First-principles data

PBE linear response, mean field predicts that Mn3Ni8Cu2Ga3 (Pmmm) (transition: Curie) has a mean-field Curie temperature by linear response of 523 K.

r2SCAN+rVV10 with independent particles and HSE06's gap, at long wavelengths predicts that CsSbSe2 (P21/c) (gap: HSE06, wavelength: 589, thickness: 500) has a long-wave refractive index by independent particles of 2.61 and a long-wave birefringence by independent particles of 0.475.

DFT-r2SCAN predicts that ScUO4 (C2/c) has a largest atomic moment of 0.89 μB, a magnetisation of 0.16 T and a lead of parallel spins over the best other order of 2 meV per magnetic atom.

DFT-r2SCAN gives Fe3Al2B2 (Cmmm) a formation energy of -0.27 eV/atom.

r2SCAN+rVV10 gives Na4Pt2Be (I4/mmm) a density of 5.26 g/cm³, an energy above competing phases of 161 meV/atom, a cohesive energy of 3.09 eV/atom and a states at Fermi level of 0.25 per eV per atom.

DFT-HSE06 gives RbLaSe2 (R-3m) a formation energy of -2.01 eV/atom.

r2SCAN+U gives Li3FeO4 (P2/c) a magnetic moment of 0.00 μB/atom.

DFT-r2SCAN predicts that Li3CeSb2 (P-3m1) has a formation energy of -1.00 eV/atom.